Task: estimate the DFT (r2SCAN) result for the (10-1) face of CaNb2O6 (C2/m, #12).
Answer: E_vac − E_VBM 7.0 eV

Task: estimate the AMSET without the carriers' screening of phonons (r²SCAN's bands fitted to HSE06's, with spin-orbit coupling) result for MgSnSb2 (I-42d, #122) (temperature: 600, bands: hse06, carriers: holes, doping: 19).
Answer: AMSET thermopower at 600 K for 10¹⁹ cm⁻³ hole doping 339 μV K⁻¹, p-type PF_max (AMSET, 600 K) 27.0 μW/(cm K²), (S²σ)_max for hole doping along the highest-PF axis (AMSET, T = 600 K) 27.1 μW/(cm K²), best-to-worst-axis S²σ ratio at 600 K from AMSET, at the hole concentration that maximises the best-axis S²σ 1.0 and ZT_max (p-type, T = 600 K, κ_ph assumed) 0.92

Task: estimate the r²SCAN+rVV10 result for As2O2S (P1, #1).
Answer: formation enthalpy -0.9 eV per atom

Task: estimate the DFT (r2SCAN) result for Sc2SnS5 (C2/m, #12).
Answer: formation enthalpy -1.5 eV per atom

Q: What does rev-vdW-DF2 give for Li2PdAg2 (P4/mmm, #123)?
A: The formation enthalpy is -0.3 eV per atom.

Task: estimate the r²SCAN, for one domain at 0 K result for NaZnAlS3 (Pmn21).
Answer: absolute c-axis piezoelectric strain coefficient d_33 8.7 pC/N

Q: What does hybrid DFT (HSE06) give for AlGe2P (R3m, #160)?
A: The computed min. direct gap is 1.53 eV.

Q: What does r²SCAN+D4 give for Al4O3(AsO4)2 (R32)?
A: The shear modulus G is 70 GPa and the Young's modulus of elasticity is 173 GPa.